DFT results

amorphous InGaZnO4 of low density (4.75 g/cm³), In atom (with a share of the trapped electrons; neighbours O at 2.14, 2.14, 2.20 and 2.31 Å; nearest metal Ga at 2.78 Å; 1.9 Å from the defect) at an O vacancy (charge 0; the missing O was bonded to 1 In, 1 Ga and 1 Zn; nearest metals Ga at 1.5 Å, In at 1.9 Å, Zn at 2.2 Å, Ga at 3.3 Å and Ga at 3.4 Å) | HSE06 on r2SCAN geometries (remark: such values missed their lab check, which had only other elements; a learned potential made the glass; the sign means little, as η is near 1) | quadrupole coupling C_Q of ¹¹⁵In 229 MHz | field-gradient asymmetry η 0.93